First-principles data

At the HSEsol level, ordered Ba$_{0.6}$Sr$_{0.4}$TiO$_{3}$ (C2/m) shows an optical permittivity ε$_{opt}$ of 5.33.